DFT results

compound; symmetry; system; method; remark; result
Ba4Zn3AgPb4; Imm2; -; r²SCAN; -; DOS near EF (about ±0.4 eV) 0.468 states/eV per atom
BaRuO3; P63mc; -; HSE; doubtful: the cell's symmetry or starting geometry may have kept it from a lower structure; DOS near EF (about ±0.4 eV) 0.439 states/eV per atom
ScAu2Al; Fm-3m; neutral Au vacancy, 32-atom cell; HISS; -; DOS near EF (about ±0.4 eV) 0.350 states/eV per atom
HfSe8TaTi2; Cm, no. 8; -; r2SCAN+D3(BJ); -; DOS near EF (about ±0.4 eV) 0.379 states/eV per atom
C3Hf5N3Ti; P3m1, no. 156; substitutional O impurity at the N site (O_N) (site 2 of 3), 1 in 9; r²SCAN; -; DOS near EF (about ±0.4 eV) 0.245 states/eV per atom
AlCuPt2; P4/mmm, no. 123; substitutional Co impurity at the Cu site (Co_Cu), 1 in 8; GGA-PBEsol; -; "DOS near EF (about ±0.4 eV) 0.351 states/eV per atom; spin polarisation in the vicinity of the Fermi level -31.36 %; net magnetic moment of the simulation cell (spin only) 1.502 Bohr magnetons; maximum site-projected spin moment 1.460 Bohr magnetons"
Ba3In8La2Sr3; I4/mmm, no. 139; -; r²SCAN; -; DOS near EF (about ±0.4 eV) 0.601 states/eV per atom
BiPSc2; R3m, no. 160; -; HSE; -; DOS near EF (about ±0.4 eV) 0.539 states/eV per atom
Ba4Ir2O9; P-3m1, no. 164; substitutional Br impurity at the O site (Br_O) (5-fold site), 1 in 18; GGA-PBEsol; -; "DOS near EF (about ±0.4 eV) 0.480 states/eV per atom; spin polarisation in the vicinity of the Fermi level -15.15 %; net magnetic moment of the simulation cell (spin only) 6.39 Bohr magnetons; maximum site-projected spin moment 0.802 Bohr magnetons"
Ti3IrRh2; P4/mmm; V substituting for Ti (next to 8 Rh and 4 Ti), 1 in 12; GGA-PBEsol; -; "DOS near EF (about ±0.4 eV) 1.054 states/eV per atom; spin polarisation in the vicinity of the Fermi level 3.83 %; maximum site-projected spin moment 0.997 Bohr magnetons"
CaY6Se8; Fm-3m; neutral Se vacancy (6-fold site), 60-atom cell; r2SCAN+SOC; doubtful; DOS near EF (about ±0.4 eV) 0.348 states/eV per atom
Co2Si2Yb; Fmmm, no. 69; -; AM05; -; DOS near EF (about ±0.4 eV) 0.478 states/eV per atom
Te8TiWZr2; P-1, no. 2; substitutional Ta impurity at the Zr site (Ta_Zr), 1 in 6; rVV10; -; DOS near EF (about ±0.4 eV) 0.545 states/eV per atom
Mg7YZn5; C2, no. 5; substitutional Cd impurity at the Zn site (Cd_Zn) (12-fold site), 1 in 10; r²SCAN; -; DOS near EF (about ±0.4 eV) 0.303 states/eV per atom
Co2Fe3Ni7; Pmmm, no. 47; substitutional Au impurity at the Ni site (Au_Ni) (site 4 of 4), 14.3% Au; GGA-PBEsol; -; "DOS near EF (about ±0.4 eV) 0.906 states/eV per atom; spin polarisation in the vicinity of the Fermi level -60.44 %; maximum site-projected spin moment 2.813 Bohr magnetons"
AsSc2Te; P6_3/mmc, no. 194; -; GGA-PBEsol; -; DOS near EF (about ±0.4 eV) 0.452 states/eV per atom
ILi2NiO6; R3, no. 146; substitutional Cu impurity at the Ni site (Cu_Ni), 1 in 4; vdW-DF2; -; "DOS near EF (about ±0.4 eV) 0.269 states/eV per atom; spin polarisation in the vicinity of the Fermi level 34.18 %; net magnetic moment of the simulation cell (spin only) 4.744 Bohr magnetons; maximum site-projected spin moment 0.812 Bohr magnetons"
Al5CuNi2Ti2; P4/mbm, no. 127; -; r²SCAN; -; DOS near EF (about ±0.4 eV) 0.431 states/eV per atom
Bi2InTi5; I4/mcm, no. 140; -; MVS; -; DOS near EF (about ±0.4 eV) 0.898 states/eV per atom
Ti3AlC; R-3m; Tl substituting for Al, 1 in 7; DFT-LDA; -; DOS near EF (about ±0.4 eV) 0.707 states/eV per atom
Ta7Ir6; R-3m; -; r2SCAN+SOC; -; DOS near EF (about ±0.4 eV) 0.751 states/eV per atom
B2CuIr5Mg2; P4/mbm, no. 127; substitutional Zn impurity at the Ir site (Zn_Ir) (4-fold site), 1 in 20; GGA-PBEsol; doubtful; DOS near EF (about ±0.4 eV) 0.433 states/eV per atom
Al3PdZr2; R-3m, no. 166; substitutional Nb impurity at the Zr site (Nb_Zr), 1 in 8; optPBE-vdW; -; DOS near EF (about ±0.4 eV) 0.866 states/eV per atom
AlNb6Pt; Pm-3, no. 200; -; HSE; -; DOS near EF (about ±0.4 eV) 0.896 states/eV per atom